* trigonal SrHOCl [P3m1, trigonal]: GGA-PBEsol energy of formation -2.17 eV per atom